Ag2MnSnBr6 (space group R-3) | DFT-PBEsol | ρ: 5.298 g/cc | ⟨d_NN⟩: 2.704 Å | cell parameter a: 7.075 Å | c lattice constant: 18.84 Å | average nearest-neighbor distance around Ag (CN = 6): 2.848 Å
PtPdNi2Si3Ge (space group Pm) | DFT-r2SCAN | ρ: 8.662 g/cc | ⟨d_NN⟩: 2.336 Å | cell parameter a: 5.420 Å | b: 3.449 Å | c lattice constant: 5.905 Å | β (conventional cell): 90.23 °
Sc4Ni3PtPd4Zn2Cd2 (space group Fmm2) | DFT-r2SCAN | ρ: 8.830 g/cc | ⟨d_NN⟩: 2.711 Å | cell parameter a: 8.305 Å | b: 8.362 Å | c lattice constant: 14.43 Å | average nearest-neighbor distance around Pt (CN = 12): 2.841 Å
GaAlSbP (space group Pm) | DFT-PBEsol | ρ: 4.259 g/cc | ⟨d_NN⟩: 2.462 Å | cell parameter a: 7.104 Å | b: 4.094 Å | c lattice constant: 13.57 Å | β (conventional cell): 99.83 °
Ge3Cl8 (space group P2_1/c) | r2SCAN+rVV10 | ρ: 3.120 g/cc | ⟨d_NN⟩: 2.329 Å | cell parameter a: 6.932 Å | b: 6.271 Å | c lattice constant: 13.12 Å | β (conventional cell): 110.7 °
Rb6TeSF2 (space group Fm-3m) | DFT-HSE06 | ρ: 3.636 g/cc | ⟨d_NN⟩: 2.953 Å | cell parameter a: 10.91 Å | average nearest-neighbor distance around Te (CN = 12): 3.857 Å | average nearest-neighbor distance around S (CN = 12): 3.857 Å
WAu (space group Pm-3m) | DFT-r2SCAN | ρ: 19.05 g/cc | ⟨d_NN⟩: 2.783 Å | average nearest-neighbor distance around W (CN = 8): 2.783 Å | average nearest-neighbor distance around Au (CN = 8): 2.783 Å
Cs3La3TeS5 (space group Cm) | DFT-HSE06 | ρ: 4.428 g/cc | ⟨d_NN⟩: 3.059 Å | cell parameter a: 7.625 Å | b: 13.20 Å | c lattice constant: 8.611 Å | β (conventional cell): 107.3 °
Cs2Ca2H2ClF3 (space group Fmmm) | DFT-HSE06 | ρ: 3.408 g/cc | ⟨d_NN⟩: 2.541 Å | cell parameter a: 9.047 Å | b: 9.484 Å | c lattice constant: 10.01 Å | average nearest-neighbor distance around F (CN = 2): 2.275 Å
Zr3PAs (space group Cmcm) | DFT-r2SCAN | ρ: 6.225 g/cc | ⟨d_NN⟩: 2.601 Å | cell parameter a: 3.626 Å | b: 12.27 Å | c lattice constant: 9.103 Å | average nearest-neighbor distance around Zr (CN = 4): 2.672 Å
Mg5RhIn2 (space group Amm2) | DFT-r2SCAN | ρ: 4.869 g/cc | ⟨d_NN⟩: 2.924 Å | cell parameter a: 4.840 Å | b: 6.113 Å | c lattice constant: 10.47 Å | average nearest-neighbor distance around Rh (CN = 12): 2.992 Å
Hf4Te3SeH4I4 (space group R3m) | HSE06+D3 | ρ: 7.958 g/cc | ⟨d_NN⟩: 2.493 Å | cell parameter a: 7.389 Å | c lattice constant: 22.34 Å | average nearest-neighbor distance around Te (CN = 6): 2.884 Å | average nearest-neighbor distance around Se (CN = 6): 2.718 Å
Zr6Ti3VAg2 (space group I4mm) | DFT-PBEsol | ρ: 6.931 g/cc | ⟨d_NN⟩: 2.928 Å | cell parameter a: 4.382 Å | c lattice constant: 23.90 Å | average nearest-neighbor distance around Ti (CN = 12): 2.998 Å | average nearest-neighbor distance around V (CN = 12): 2.957 Å
La8Sb2SeS5 (space group Fmmm) | DFT-r2SCAN | ρ: 5.824 g/cc | ⟨d_NN⟩: 2.995 Å | cell parameter a: 8.627 Å | b: 12.23 Å | c lattice constant: 17.23 Å | average nearest-neighbor distance around Se (CN = 6): 3.043 Å
Zn2TaN3 (space group C2/m) | DFT-PBEsol | ρ: 9.487 g/cc | ⟨d_NN⟩: 2.117 Å | cell parameter a: 5.379 Å | b: 9.248 Å | c lattice constant: 5.318 Å | β (conventional cell): 110.6 °
Pt4NiPd3Ge4 (space group I-42m) | DFT-r2SCAN | ρ: 13.32 g/cc | ⟨d_NN⟩: 2.435 Å | cell parameter a: 5.335 Å | c lattice constant: 12.69 Å | average nearest-neighbor distance around Ni (CN = 12): 2.685 Å | average nearest-neighbor distance around Pd (CN = 12): 2.727 Å
ordered BaSe0.2S0.6Te0.2 (space group Imm2) | DFT-HSE06 | ρ: 4.600 g/cc | ⟨d_NN⟩: 3.226 Å | cell parameter a: 4.636 Å | b: 6.621 Å | c lattice constant: 23.27 Å | average nearest-neighbor distance around Se (CN = 6): 3.288 Å
MoPbO4 (space group I4_1md) | DFT-r2SCAN | ρ: 7.046 g/cc | ⟨d_NN⟩: 1.955 Å | cell parameter a: 7.006 Å | c lattice constant: 7.050 Å | average nearest-neighbor distance around Pb (CN = 6): 2.460 Å | average nearest-neighbor distance around Mo (CN = 6): 1.989 Å [expt.: MoPbO4 (wulfenite, I41/a): density = 6.8 g/cm³ (given as specific gravity)]
ordered BaAl0.5In0.5SnH (space group Pm) | DFT-HSE06 | ρ: 5.338 g/cc | ⟨d_NN⟩: 2.281 Å | ⟨d_NN⟩ for In: 1.945 Å | ⟨d_NN⟩ for Al: 1.718 Å
Pb4Ge2TeSe5 (space group C2/m) | DFT-PBEsol | ρ: 7.748 g/cc | ⟨d_NN⟩: 2.903 Å | cell parameter a: 7.300 Å | b: 12.77 Å | c lattice constant: 7.306 Å | β (conventional cell): 109.6 °
CuAgIrBr6 (space group R3) | r2SCAN+D3(BJ) | ρ: 6.199 g/cc | ⟨d_NN⟩: 2.538 Å | cell parameter a: 6.617 Å | c lattice constant: 17.87 Å | average nearest-neighbor distance around Ag (CN = 6): 2.797 Å | average nearest-neighbor distance around Cu (CN = 6): 2.620 Å
ordered Li2TlAlSe2.5S1.5 (space group P1) | DFT-PBEsol | ρ: 4.321 g/cc | ⟨d_NN⟩: 2.385 Å | cell parameter a: 6.902 Å | b: 6.929 Å | c lattice constant: 8.250 Å | average nearest-neighbor distance around Se (CN = 4): 2.529 Å
TlInCdGeSe4 (space group I222) | DFT-HSE06 | ρ: 6.098 g/cc | ⟨d_NN⟩: 2.664 Å | cell parameter a: 6.760 Å | b: 8.093 Å | c lattice constant: 8.164 Å | average nearest-neighbor distance around Tl (CN = 10): 3.465 Å
ordered Ba0.25Sr0.75SbH (space group P1) | DFT-PBEsol | ρ: 4.908 g/cc | ⟨d_NN⟩: 2.207 Å | cell parameter a: 5.254 Å | b: 8.172 Å | c lattice constant: 8.233 Å | average nearest-neighbor distance around Ba (CN = 2): 2.796 Å